Simulation summary

formula & space group & case & functional & remark & result \\
\hline
C54 TiSi2 & Fddd & - & AM05 & - & density of states within about 0.4 eV of the Fermi level 0.375 states/eV per atom \\
V2CoPd & P4/mmm & (110) surface, 3.7 Å film & HSE12s & - & calculated band gap 0.0 eV \\
BaGeAs2 & I-42d & - & GGA-PBEsol & without LO-TO splitting & highest zone-center phonon frequency 264 cm⁻¹ \\
V3C2 & Cmcm, orthorhombic & - & HSE & doubtful: it includes the strain energy of another functional's geometry & formation energy -0.7 eV per atom \\
In2GaAlN4 & P-42m, tetragonal & neutral gallium monovacancy, supercell size: 32 atoms, reference: pure elements & GGA-PBEsol & - & formation energy 7.4 eV \\
Hf2Zr3C5 & C2/m & O substituting for C (next to 4 Hf and 2 Zr), 1 in 15 & HSE & - & substitution energy -4.4 eV \\
CsMnVCl6(11-20) slab & P312, trigonal & thickness t = 9.5 Å & r²SCAN & - & mean distance to the nearest neighbour 2.465 Å; distance between the film's outermost nuclei 9.681 Å; shortest distance between two atoms 2.200 Å \\
ZnSbTe2Cl & C2/m, monoclinic & - & GGA-PBEsol & doubtful & mean electron effective mass 0.24 electron masses \\
Cu4Mg2SiGeSe3S5 & Cm, monoclinic & - & r²SCAN & - & volume 20 Å³ per atom \\
MnCoPt2Ni2(001) slab & P2/m, monoclinic & thickness t = 6.3 Å & GGA-PBEsol & - & net magnetic moment 1.3 μB per atom \\
Hf5Rh4Cu & P4/mmm & (110) surface, 4.6 Å film & HISS & - & calculated band gap 0.0 eV \\
ZrPt2Se5Te & Cm, monoclinic & two-dimensional structure, 1 layer thick & TASK & doubtful & ionization potential 5.3 eV \\
MgAu5Cu4(101) slab & P4/mmm, tetragonal & thickness t = 12.4 Å & MS-PBEl & - & calculated band gap 0.0 eV \\
CaAg2Zn2(100) slab & I4/mmm, tetragonal & thickness t = 6.3 Å & r²SCAN & - & density of states within about 0.2 eV of the Fermi level 0.368 states/eV per atom \\
CaGe3(101) slab & I4/mmm, tetragonal & thickness t = 12.6 Å & vdW-DF3-opt1 & - & work function 4.3 eV \\
SrAu2AgGe & Imm2 & - & AM05 & - & density of states within about 0.2 eV of the Fermi level 0.422 states/eV per atom \\
SrCo2PAs(100) slab & I4mm, tetragonal & thickness t = 5.7 Å & HSE & doubtful & work function 3.6 eV \\
CdZnS2 & Pmc21 & (110) surface, 10.2 Å film & Stillinger-Weber (force field) & - & surface energy 0.9 J/m² \\
HfNbTi2C4(010) slab & Cm, monoclinic & thickness t = 4.7 Å & HSE & - & calculated band gap 0.0 eV \\
Ca2ZnNAs & P4/mmm, tetragonal & - & LAK & - & density of states within about 0.4 eV of the Fermi level 0.074 states/eV per atom \\
Np2Rh2In & P4/mbm, tetragonal & - & GGA-PBEsol & - & density of states within about 0.2 eV of the Fermi level 2.610 states/eV per atom; spin polarisation near the Fermi level 74.98 %; largest spin moment on one atom 3.119 μB \\
Ti3TaMo8 & Immm & - & SG4 & - & density of states within about 0.4 eV of the Fermi level 0.761 states/eV per atom \\
V5Mo4 & I4/mmm & - & MACE-MPA-0 (machine-learned potential) & - & volume 15 Å³ per atom \\
Sc4N2Se3(010) slab & C2/m, monoclinic & thickness t = 7.3 Å & r²SCAN & - & surface energy 1.1 J/m² \\